Simulation summary

GGA-PBEsol predicts that one Co adatom at the triangular-microfaceted B step of the Pd(111) surface (remark: the adatom is metastable, as it's lower once it enters or rearranges the surface) has a distance to the nearest Pd atom (at the step's foot) of 2.38 Å, a Bader charge (at the step's foot) of 0.43 e and a magnitude of its Hirshfeld spin moment (at the step's foot) of 2.31 μB.